gaseous MnCp(CO)2(NCMe)⁻ (in loosely held pieces, anion of: (acetonitrile)dicarbonyl(cyclopentadienyl)manganese) was studied in ωB97M-V//ωB97X-D3(BJ), where its GS spin multiplicity equals 2.

A surface O atom (bonded to 3 Hf, and to Hf of the adsorbate; 2.7 Å below the adsorbate-free surface's top heavy atom) beside the adsorbed product of the step O-Hf(NEtMe)3* + H2O → O-Hf(NEtMe)2(OH)* + HNEtMe (earlier: Hf(NEtMe)4 binds at O-H and loses NEtMe as HNEtMe) on OH-terminated amorphous HfO2 (6.7 OH nm⁻²) (adsorbate coverage of 0.84 per nm²) was studied in r2SCAN on r2SCAN+rVV10 geometries (remark: one small patch, and a learned potential made the glass; the product may have lower forms), where its Q_Bader of O (ground state) equals -1.35 e and its final-state partial charge on O from Bader analysis, including the charge of the core hole equals -0.82 e.

Within DFT (PBEsol), an isolated Al adatom on Rh(111) (remark: the same calculation in r2SCAN+rVV10 missed its lab check on barriers) is found to have a surface migration energy by the hopping mechanism, easiest direction of 0.205 eV.

a supported Re_2 cluster on θ-TaN(0001) terminated by a complete NH layer at the next N positions (lowest-energy 2D structure, lying flat) was studied in DFT (PBEsol) (remark: an idealized termination; the flat form isn't level), where its shortest intracluster Re–Re distance equals 2.21 Å, its distance to the nearest surface N atom equals 1.91 Å, its net Bader charge of the cluster equals 0.88 e, its μ_spin(cluster), Hirshfeld equals 0.9 μ_B and its cluster–support adhesion energy, E_adh (gas-phase cluster fixed in the adsorbed geometry as reference, positive for binding) equals 4.01 eV.

the cleavage of the Sn–O bond by HCl in water for the Sn(OH)-OSnOH cluster model of SnO (3 additional explicit water molecules, 1 M preassociated etchant, incoming ligand binds to the metal first) was studied in ωB97M-V/SMD//B3LYP-D4 (remark: this method missed its lab check; rough, as its top isn't a saddle; the metal has fewer neighbors than in many solids, so may react far more easily than its film; the metal may hold too few waters; ωB97M-V's barriers on metals are below measured ones; forms with a further bridge, which can be much lower, were left out), where its ΔG‡(25 °C, largest rise from reactants or any earlier minimum) equals 21.6 kJ mol⁻¹ and its per-bond log10 TST rate (rate in s⁻¹) for 1 M preassociated etchant at T = 25 °C equals 9.0.

the reaction RuCl2(CO)3* → RuCl(CO)3* + Cl* on Ru(0001) precovered with 23.6 B per nm² (1.02 nm² cell) was studied in harmonic transition-state theory on r2SCAN+rVV10//rev-vdW-DF2 (remark: the same calculation in rev-vdW-DF2 missed its lab check on clean surfaces' barriers; the layer has a lower arrangement that the search missed; the saddle has no imaginary mode on a rigid slab; the search may have missed a lower arrangement of the layer; may be too fast, as any rise to the separated fragments isn't counted; further bonds break past the saddle), where its log10 of the reactive sticking probability at 300 °C equals 0.0.

Within rev-vdW-DF2, the reaction of adsorbed Si2H6 with adsorbed chlorine to form adsorbed SiH3SiH2 and adsorbed HCl on Co/Si-terminated CoSi(100) carrying 8.5 preadsorbed Cl atoms per nm² (simulation cell of 1.17 nm² in the surface plane) (remark: the surface itself rearranges; the layer rearranges into a higher form than its reference, and a lower one may exist) is found to have a silicon-hydrogen distance in the activated complex (bond being broken) of 2.26 Å, a H-Cl bond length in the transition state (forming bond) of 1.47 Å, an imaginary frequency of the transition state (magnitude, rigid slab) of 216 cm-1, a q_ads(TS), net Bader charge of -0.02 e and a ZPE difference between transition state and initial state of -0.07 eV.

the Ir(100) surface carrying 3.4 adsorbed fluorine atoms per nm², with no termination before adsorption (lateral cell area of 1.18 nm²) was studied in rev-vdW-DF2//r2SCAN+rVV10 (remark: r2SCAN+rVV10 missed its lab check on level shifts), where its work function (WF) equals 6.09 eV and its work function shift with respect to the unmodified surface equals 0.29 eV.

Within optB88-vdW//rev-vdW-DF2, NH3 adsorbed on NH-precovered Mo(321) with 14.4 NH per nm² (simulation cell of 1.11 nm² in the surface plane) (remark: the same calculation in rev-vdW-DF2 missed its lab check on clean surfaces; the search may have missed a lower arrangement of the layer) is found to have an adsorbate binding energy (negative = attractive) of -0.73 eV and a change in adsorption energy relative to the clean surface (positive = weaker binding) of 0.46 eV.

Within r2SCAN on HSE06 geometries, the Sn–Mn complex (Sn_Ga–Mn_Ga) in wurtzite gallium(III) nitride (charge +1, spin 2, about C1 symmetry, nucleus: Ga with 4 N at 1.94 to 1.95 Å, 3.18 Å from the atom with the most spin) (remark: the isotropic part lacks core polarization; in a test radical the isotropic part was over 25% off the all-electron value) is found to have a ⁶⁹Ga isotropic hyperfine coupling of 19.9 MHz and an axial hyperfine coupling constant b of ⁶⁹Ga (with A∥ = a + 2b) of 1.32 MHz.

the gas-phase dissociative electron attachment e⁻ + YH(NEtMe)2 → Y(NEtMe)2⁻ + H was studied in ωB97M-V//ωB97X-D3(BJ) (remark: not checked against measurements), where its 0 K thermochemical threshold energy equals 2.43 eV.

Within rev-vdW-DF2//r2SCAN+rVV10, the etch step (*N)SiF3 + HF(g) + H2O(g) → *NH + H2O(g) + SiF4(g) (HF breaking the last Si-N back bond, with H2O as the proton's relay; once the site has reacted with 2 HF; the site also has a dative bond to *NH2) on amorphous Si3N4 with 4.3 NH2 and 4.3 NH per nm² (at the Si that starts bonded to F at 1.61, F at 1.61, F at 1.63, N at 1.72 and N at 2.15 Å, whose 1.72 Å bond breaks, 1.16 nm² cell) (remark: not checked against measurements; one patch of a glass that a learned potential made; one site of one small amorphous model; the surface is metastable, as it has a lower form) is found to have a total adsorption energy of the two co-adsorbed reactants (negative for exothermic adsorption) of -1.30 eV.

The ligand transfer F* + Hhfac → hfac* + HF, which hands hfac to a top Ca atom (originally bonded to 7 F) on (111) CaF2 surface (lateral cell area of 1.52 nm²) was studied in HSE06-D3(BJ)//r2SCAN+rVV10 (remark: not checked against measurements), where its reactant adsorption energy before reaction (negative means binding) equals -0.82 eV and its reaction energy from the separated reactants to the separated products equals 0.09 eV.

Within r2SCAN+rVV10, ZnO (wurtzite), In content 8.33% of cation sites, compensating cation vacancies 4.17% of cation sites (zero stress, single Zn42In4O48 SQS, monodomain state) is found to have a clamped-ion contribution to the piezoelectric constant e33 of -0.58 C/m², an e33 (internal-strain contribution) of 2.49 C/m² and a C33 (clamped-ion) of 289 GPa.

Within DFT (PBEsol), a single Hf adatom at a densely packed step edge of V(110) is found to have a distance to the nearest V atom at the step's foot of 2.54 Å, a net Bader charge at the bottom of the step of 0.27 e and an unsigned Hirshfeld atomic spin moment at the foot of the step of 0.00 μ_B.

A Si atom (bonded to 3 Si at 2.32 to 2.39 Å; 2.3 Å from the defect's centre; 2.8 Å into the Si from the interface) at a Si vacancy (charge 0; 2.9 Å into the Si from the interface) in a stack of SiO2-covered Si(110) was studied in hybrid DFT (HSE06) (remark: one small model of the interface), where its IAO atomic charge of silicon in the electronic ground state equals -0.12 e.

Within r2SCAN+rVV10//rev-vdW-DF2, an adlayer of MeCp on Si-terminated HfSi(210) (axes b < c < a) (simulation cell of 2.14 nm² in the surface plane) (remark: not checked against measurements; the surface itself rearranges) is found to have an average formation energy per adsorbate at a coverage of 3.7 nm⁻², relative to gas-phase CH4 and H2 of 6.36 eV.

the reaction Ti(C6H6)2* → Ti(cyclo[CCHCHCHCHCH])(C6H6)* + H* on Si-terminated C54-TiSi2(111) precovered with 1.7 C6H6 per nm² (simulation cell of 1.82 nm² in the surface plane) was studied in r2SCAN+rVV10//rev-vdW-DF2 (remark: the same calculation in rev-vdW-DF2 missed its lab check on clean surfaces' barriers; the barrier may be too low, as DFT didn't follow the whole path; any barrier to entering the layer is left out), where its E_TS relative to the gas-phase reactant equals -0.63 eV.

Within DFT (r2SCAN), a Pd-for-Ta substitution (Pd_Ta) in B-tantala (remark: the spin is unsure) is found to have a number of unpaired electrons in the +2 charge state of 3, a number of unpaired electrons in the +1 charge state of 2, a number of unpaired electrons in the 0 charge state of 1, a number of unpaired electrons in the -1 charge state of 0.0, a number of unpaired electrons in the -2 charge state of 1 and a number of unpaired electrons in the -3 charge state of 2.

Mg on Ga's site with added H near the interface of Si3N4 on the polar faces of GaN (5.9 Å deep in GaN, interface 1, Ga-face (0001) GaN/Si3N4) was studied in hybrid DFT (HSE06) (remark: one site in one model), where its total spin magnetization in charge state 0 equals 0.00 μ_B.

Within r2SCAN molecular dynamics, one impact of a neutral 25 eV Ar atom on Si(100)-(2×1), with one OH and one H on each dimer, and every OH on the same side of the row, after 3.4 exchanges per nm² of OH for Cl (perpendicular incidence, path 1.39 Å from Cl lying 1.9 Å above the top and 1.74 Å from Si lying 0.1 Å below the top, slab temperature 0 K, at the time of largest force on the projectile) (remark: one trajectory, not a mean) is found to have an instantaneous force on the projectile of 17.7 eV/Å, a r_NN(projectile–Cl) of 1.90 Å, an instantaneous penetration depth of the projectile from the topmost host atom (negative above it) of -2.75 Å and a kinetic energy E_kin of the bombarding particle of 16.38 eV.

Within DFT (PBEsol), the band of the C-H stretch of CH bonded to two O (one mode per cell) at the reacting site after the step O-Ru(C5H5)* + HCOOH → O-Ru(O2CH)* + CpH (earlier: RuCp2 binds at O-H and loses Cp as CpH) on hydroxylated α-cristobalite SiO2(101) (single silanols, 4.9 OH/nm²) (lateral cell size 1.6 nm²) (remark: such values missed their lab check in r2SCAN+rVV10; the product may have lower forms) is found to have an ω_harm of 3027 cm-1.

Within LC-ωPBE-D3(BJ)/SMD//B3LYP-D4 with no outer waters, the aqueous conversion of [Mn(C2H8N2)2(H2O)2]²⁺ (octahedral, sextet, ligand bound by 4 amine N) to [Mn(C2H8N2)2(H2O)]²⁺ (trigonal bipyramidal, sextet, ligand bound by 4 amine N) (balanced by liquid water; ligand, in any protonation state: ethylenediamine) (remark: not checked against measurements) is found to have a standard Gibbs free energy change at 25 °C of 4.6 kJ mol⁻¹.

Within r2SCAN on r2SCAN+rVV10 geometries, adsorbed atomic O on bare Ge(100), with buckled dimers (p(2×2)) (coverage 0.78 per nm²) (remark: a bond of the surface opens) is found to have an adsorption-induced vacuum level shift ΔE_vac (relative to the surface without adsorbate) of 0.06 eV.